DFT (r2SCAN) predicts that a neutral Al-on-C antisite (next to 6 Nb) in TiNb5Al2C4 in P-3m1 (48-atom cell) has a DOS within ~0.4 eV of EF of 0.293 states/eV per atom. DFT (LDA) predicts that copper at the chromium position (Cu_Cr) in WCrMn4 in F-43m, #216 (1 out of 4) has a DOS within ~0.4 eV of EF of 1.307 states/eV per atom, a net spin magnetisation per cell of 0.004 Bohr magnetons and a maximum atom-resolved spin moment of 0.003 Bohr magnetons. DFT-PBEsol predicts that a neutral N vacancy (next to 2 Mo and 4 W) in WMo3N2 in P-4m2 (24-atom cell) has a DOS within ~0.4 eV of EF of 0.609 states/eV per atom. r²SCAN+SOC predicts that Sr8Cu7Pd in Amm2, #38 (close dopant pair) has a DOS within ~0.4 eV of EF of 0.567 states/eV per atom. hybrid DFT (HSE06) predicts that Fe5AgGe2 in Pn-3m, #224 (far configuration) has a DOS within ~0.4 eV of EF of 0.420 states/eV per atom, a degree of spin polarisation around EF of -54.04 %, a net spin magnetisation per cell of 29.28 Bohr magnetons and a maximum atom-resolved spin moment of 3.064 Bohr magnetons. hybrid DFT (HSE06) predicts that a neutral palladium-site vacancy (V_Pd) in Rh2PdSb in I4/mmm, #139 (supercell of 32 atoms) has a DOS within ~0.4 eV of EF of 0.601 states/eV per atom. r²SCAN+D3(BJ) gives YZrP2 in R-3m, #166 a DOS within ~0.4 eV of EF of 0.347 states/eV per atom. hybrid DFT (HSE06) predicts that Au substituting for Sc in Sc2C in P-3m1 (1 in 18) has a DOS within ~0.4 eV of EF of 0.441 states/eV per atom. DFT (LDA) predicts that Au substituting for Pd (4-fold site) in Pd2Si in P31m (1 in 18) has a DOS within ~0.4 eV of EF of 0.184 states/eV per atom. LDA (VWN) gives B20 NiSi in P213 a DOS within ~0.4 eV of EF of 0.351 states/eV per atom. DFT-PBEsol gives a neutral calcium-site vacancy (V_Ca) in Ca2Cu7Al3 in P2/m, #10 (supercell of 24 atoms) a DOS within ~0.4 eV of EF of 0.444 states/eV per atom. DFT (r2SCAN) gives CoRh2SeS3 in R-3m a DOS within ~0.4 eV of EF of 0.613 states/eV per atom. r²SCAN+rVV10 gives vanadium at the copper position in L10 AuCu in P4/mmm, #123 (1 out of 16) a DOS within ~0.4 eV of EF of 0.339 states/eV per atom, a degree of spin polarisation around EF of 10.57 %, a net spin magnetisation per cell of 2.448 Bohr magnetons and a maximum atom-resolved spin moment of 2.298 Bohr magnetons. DFT (LDA) predicts that a neutral silicon-site vacancy (V_Si) (site 2 of 5) in Si5C in P-3m1, #164 (supercell of 36 atoms) has a DOS within ~0.4 eV of EF of 0.172 states/eV per atom. vdW-DF2 predicts that Sr2NiCuSb2 in P-6m2, #187 (remark: doubtful) has a DOS within ~0.4 eV of EF of 0.443 states/eV per atom. DFT-PBEsol gives iron at the cobalt position (Fe_Co) (12-fold site) in GdCo9Si2 in I41/amd, #141 (1 out of 18) a DOS within ~0.4 eV of EF of 1.167 states/eV per atom, a degree of spin polarisation around EF of -38.58 %, a net spin magnetisation per cell of 33.17 Bohr magnetons and a maximum atom-resolved spin moment of 6.852 Bohr magnetons.